r²SCAN+rVV10 shifted to the HSE06 gap predicts that RbLiBaCl4 (P21/m, No. 11) has a static refractive index n(0) of 1.68, an ε_∞ of 2.82, a refractive index at 589 nm of 1.70, a Δn(λ → ∞) of 0.024, a Δn at 589 nm of 0.025 and a ν_d of 48.
r²SCAN shifted to the HSE06 gap gives DyAgSe2 (I41md, No. 109) a static refractive index n(0) of 2.75, an ε_∞ of 7.55, a refractive index at 589 nm of 3.04, a Δn(λ → ∞) of 0.116, a Δn at 589 nm of 0.158 and a direct absorption edge (α = 1 μm⁻¹) of 2.59 eV.